According to PET-OMat-S (machine-learned potential), Ni-site Mn in NiPdGe in P4/nmm (substitution level 1/8) has a substitution energy E<sub>sub</sub> of 0.9 eV. According to M06-SX, a neutral vacant S site (site 4 of 4) in Cd<sub>5</sub>MgS<sub>4</sub>Te<sub>2</sub> in P3m1 (calculated in a cell of 36 atoms) has a calculated largest gap near E<sub>F</sub> of 1.177 eV and a calculated E<sub>LUMO</sub> − E<sub>HOMO</sub> of 1.177 eV.